First-principles data

Task: estimate the HSE06 ΔSCF result for an O atom (bonded to 2 Si at 1.60 to 1.64 Å with an angle of 150°; 3.0 Å from the defect's centre; 4.2 Å into the amorphous SiO2 from the interface) at interstitial H (charge -1; 4.5 Å into the amorphous SiO2 from the interface) in a stack of Si0.5Ge0.5(001)/SiO2 heterostructure with the Si0.5Ge0.5 epitaxially strained to Si (remark: atoms' shifts narrowly missed their lab check; one small model of the interface; the alloy is an ordered stand-in).
Answer: core-level O 1s binding-energy shift (relative to the same atom without the defect) -0.87 eV

Task: estimate the transition-state theory on HSE06-D3(BJ)//r2SCAN+rVV10 result for the reaction Si-H* + SiCl4 → Si-SiCl3* + HCl on Si(100) (2×1) reconstructed surface with every dimer atom capped by one H (1.18 nm² cell, gas at 10 Pa) (remark: r2SCAN+rVV10 missed its lab check on sticking probabilities; an upper limit; other bonds change too; with estimated vibrations).
Answer: log10 of the net rate per site in s⁻¹, ignoring competing reactions (150 °C) -18.1, log10 of the net rate per site in s⁻¹, ignoring competing reactions (250 °C) -14.6, log10 of the net rate per site in s⁻¹, ignoring competing reactions (350 °C) -12.2 and log10 of the net rate per site in s⁻¹, ignoring competing reactions (450 °C) -10.4

Q: What does rev-vdW-DF2 give for CCHCH(O)CC adsorbed on Ru(10-15)?
A: The net Bader charge on the adsorbate is -1.72 e, the work function change on adsorption (one adsorbate per 1.35 nm²) is -0.11 eV and the highest harmonic wavenumber of the adsorbate is 3001 cm-1.

Q: What does r²SCAN give for Mo_Al in GaAl3P4 [P-43m, No. 215] (an ordered alloy)?
A: The Bader charge of the Mo atom (defect charge +1) is 1.09 e and the Bader charge of the Mo atom (defect charge -1) is 0.80 e.

Task: estimate the scalar-relativistic r2SCAN result for an isolated system of one neutral strontium atom and one neutral indium atom (lowest electronic state found, spin-unrestricted).
Answer: expectation value of S² (1.3 Å apart) 0.76, expectation value of S² (1.4 Å apart) 0.76, expectation value of S² (1.5 Å apart) 0.76, expectation value of S² (1.6 Å apart) 3.76, expectation value of S² (1.8 Å apart) 3.76 and expectation value of S² (2 Å apart) 3.76

Task: estimate the r2SCAN+rVV10 result for the band of the antisymmetric C-H stretch of CH3 bonded to Si (4 modes per cell) at the reacting site after the step N-H* + SiMe2(NMe2)2 → N-SiMe2(NMe2)* + HNMe2 on β-Si3N4(0001) with 6.0 NH2/nm² and 6.0 NH/nm² (1.5 nm² cell) (remark: such values missed their lab check in r2SCAN+rVV10; the product may have lower forms).
Answer: harmonic wavenumber (intensity-weighted mean) 3084 cm-1, anharmonic wavenumber (Morse estimate) 2956 cm-1 and harmonic wavenumber with D in place of H 2281 cm-1

Task: estimate the HISS result for K_i in alpha-quartz SiO2 (net spin 0 μB at charge +1 and 1 μB at charge 0) (remark: one charge is never the lowest (negative U); one vibration describes it poorly; from an extrapolated curve; such barriers missed their lab check, and real ones can be far lower).
Answer: classical capture barrier from the configuration-coordinate curves (electron capture at charge +1) 0.81 eV, Marcus capture barrier (electron capture at charge +1) 0.66 eV and Marcus capture barrier (hole capture at charge 0) 1.44 eV

Q: What does optB88-vdW//r2SCAN+rVV10 give for the reaction MoCl5 → MoCl4* + Cl* at a full inhibitor layer of 3-hexyne (bound by hexyne → C6H9* + ½ H2; 3.4 per nm²) on clean W(110) (1.48 nm² cell) (remark: not checked against measurements; the inhibitors move aside, over an unknown barrier; the top may be a constrained point on the way into the layer)?
A: The transition-state energy (relative to the separated reactants) is 0.40 eV and the shift of the transition-state energy by the inhibitor (inhibited less uninhibited surface, each at its best site) is 6.40 eV.